According to r2SCAN, hexagonal Ti6CoSb2 (P-62m, #189) has a bulk modulus K of 123 GPa.
According to r2SCAN+rVV10, BaAg2SiSe2S2 (C2) has a Pugh ratio (K/G) of 2.48, a speed of longitudinal sound waves of 3.69 km/s, a transverse acoustic velocity of 1.89 km/s, an average speed of sound of 2.12 km/s, a ΘD of 218 K and a theoretical minimum κL of 0.50 W/(m K).
According to r2SCAN shifted to the HSE06 gap, rhombohedral La6CmO12 (R-3, #148) has a refractive index for 589 nm light polarised normal to the c axis of 2.48 and a refractive index nc at 589 nm of 2.39.
At the r2SCAN level, monoclinic Pr2(CN2)3 (C2/m, #12) shows a me* (⊥ ab) of 0.33 m_0, an electron effective mass along b of 2.3 m_0 and an electron mass parallel to the a-axis of 3.3 m_0.